Simulation summary

r²SCAN predicts that LiRhS2 [P-3m1] (+3% shear strain between [0001] and [1-100]) has a static ε_r of 17.
WC gives CdIn4P4Se [R3m] a calculated E_gap of 0.5 eV.
PBEsol+DMFT gives Co2FePb [Fm-3m] a largest long-lived d-shell local moment in the paramagnetic state of 2.681 μB and a largest instantaneous d-shell magnetic moment of 2.833 μB.
PBEsol predicts that orthorhombic NbTaV [Imma, No. 74] (sheared by +3% between the [100] and [001] axes) has a lowest ω_opt(Γ) (< 0 if imaginary) of 91.87 cm⁻¹.
PBEsol predicts that monoclinic KNa₅O₂S [Cm, No. 8] has a V/N of 21 Å^3/atom.
LDA predicts that monoclinic Cd₂O₈Sn₃ [C2/m, No. 12] (remark: doubtful) has a m_h* (harmonic average over directions) of 2.534 m_0.
r2SCAN+rVV10 predicts that rhombohedral Ge₃S₆Sb₂ [R3m, No. 160] has a ρ_calc of 4.430 g/cc, an avg. NN distance r_NN of 2.579 Å, a lattice parameter a of 3.750 Å, a c lattice constant of 60.37 Å and a mean Sb-site bond distance (CN = 6) of 2.763 Å.
CAM-B3LYP predicts that tetragonal ordered Cd₀.₈Hg₀.₂S [I-4m2, No. 119] has a calculated E_gap of 4.2 eV.
HSE06 predicts that monoclinic ordered GeS₀.₂₅Se₀.₅Te₀.₂₅ [C2/m, No. 12] has a calculated E_gap of 0.4 eV.
PBEsol predicts that tetragonal BrCs₂F₅KMo [I4mm, No. 107] (biaxially strained by +3% in the (001) plane, cell otherwise fixed) has a maximum site-projected spin moment of 1.877 μB, a strain energy of 6.633 meV per atom and a mean biaxial stress (tension positive) of 1.367 GPa.
MACE-MPA-0+D3(BJ) (machine-learned potential) gives monoclinic ordered MoTe₀.₅Se₁.₅ [C2/m, No. 12] a V/N of 22 Å^3/atom.
mBJ predicts that trigonal C₂KPdRb [P3m1, No. 156] has a calculated direct band gap of 2.133 eV.